r2SCAN with HSE06 band edges run on Mg₅CdS₆ (C2/m), vacancy on the Mg sublattice (V_Mg), 4g site at (0, 0.33, 0), under growth conditions most favorable to the defect (remark: further charges may be stable) finished: defect formation energy E^f for a mid-gap Fermi level = 0.33 eV
r2SCAN with HSE06 band edges run on SrGa₂O₄ (P2₁), Eu atom occupying a Sr lattice site (Eu_Sr), Wyckoff position 2a at (0.2, 0, 0.04), chemical potentials most favourable to the defect finished: defect formation energy E^f for a mid-gap Fermi level = -0.23 eV
r2SCAN+rVV10 with HSE06 band edges run on GaS (R-3m), N on S's site, in the growth that favours it most finished: defect formation energy E^f for a mid-gap Fermi level = 1.40 eV
r2SCAN+rVV10 with HSE06 band edges run on Nb2Se9 (P-1), Br on Se's site, site 2i at 0.23 0.43 0.09, in the growth that favours it most (remark: further charges may be stable) finished: defect formation energy E^f for a mid-gap Fermi level = 0.54 eV
r2SCAN+rVV10 with HSE06 band edges run on ordered CdTe₀.₂S₀.₈ (I4̄m2), S-on-Cd antisite (S_Cd), Wyckoff 4e, fractional coordinates (0, 0, 0.19), defect formation energy minimized over allowed chemical potentials finished: defect formation energy E^f for a mid-gap Fermi level = 2.10 eV
r2SCAN+rVV10 with HSE06 band edges run on ordered Mg₀.₂₅Hg₀.₇₅S (P4̄3m), vacancy on the Hg sublattice (V_Hg), at the chemical potential limit most favorable to the defect (remark: further charges may be stable) finished: defect formation energy E^f for a mid-gap Fermi level = 1.90 eV
r2SCAN with HSE06 band edges run on CuAlTeS (Cc), S-on-Te antisite (S_Te), at the chemical potential limit most favorable to the defect finished: defect formation energy E^f for a mid-gap Fermi level = 0.21 eV
r2SCAN+rVV10 with HSE06 band edges run on ordered In₀.₇₅Al₀.₂₅Sb (P4̄3m), In-on-Al antisite (In_Al), at the chemical potential limit most favorable to the defect finished: defect formation energy E^f for a mid-gap Fermi level = -0.08 eV
r2SCAN with HSE06 band edges run on BaLa₂O₄ (Fd3̄m), interstitial H (Hᵢ), at the chemical potential limit most favorable to the defect finished: defect formation energy E^f for a mid-gap Fermi level = 0.69 eV
r2SCAN with HSE06 band edges run on SrSc₂O₄ (Pnma), Sr-on-Sc antisite (Sr_Sc), growth environment most conducive to this defect, lattice site 4c (0.07, 0.25, 0.39) (remark: further charges may be stable) finished: defect formation energy E^f for a mid-gap Fermi level = 0.44 eV
r2SCAN with HSE06 band edges run on Ca3PN (Pm-3m), N vacancy, in the growth that favours it most (remark: further charges may be stable; The perfect crystal gains by a distortion that a defect or a carrier set off in another calculation, so it is probably unstable at 0 K, and these numbers are for the undistorted form) finished: defect formation energy E^f for a mid-gap Fermi level = 0.46 eV
r2SCAN with HSE06 band edges run on chalcopyrite In₀.₅Ga₀.₅P, Mg atom occupying a Ga lattice site (Mg_Ga), at the chemical potential limit most favorable to the defect finished: defect formation energy E^f for a mid-gap Fermi level = 0.38 eV